Simulation summary

| Formula | Space group | Case | Theory | Remark | Energy of substitution [eV] |
|---|---|---|---|---|---|
| In₅GaP₆ | #1 | substitutional S on the P site (site 2 of 3), 1/18 substitution | LDA | doubtful: it includes the strain energy of another functional's geometry | 0.04 |
| 1T-ZrTe₂ | #164 | substitutional Sr on the Zr site, 1/9 substitution | HSE06 | doubtful: it includes the strain energy of another functional's geometry | 1.19 |
| LiSr₃NbO₆ | #167 | substitutional Pt on the Li site, 1/4 substitution | PBEsol | - | 4.51 |
| tetragonal YSi₂ | - | substitutional Cd on the Y site, 1/18 substitution | r2SCAN+SOC | doubtful: it includes the strain energy of another functional's geometry | 3.92 |
| MgCd3Se4 | P-43m | As substituting for Se, 1 in 16 | r2SCAN-L | doubtful: it includes the strain energy of another functional's geometry | 2.39 |
| ordered In₀.₃₇₅Al₀.₆₂₅P | #160 | substitutional Si on the P site (site 1 of 8), 1/24 substitution | PET-MAD-S 1.6 (machine-learned potential) | - | 2.10 |
| RhPd₃Te₆ | #146 | substitutional In on the Pd site (site 2 of 3), 1/12 substitution | PBEsol | doubtful | 0.85 |
| MgRh₂Pt | #123 | substitutional Ru on the Rh site, 1/16 substitution | r2SCAN | - | 0.78 |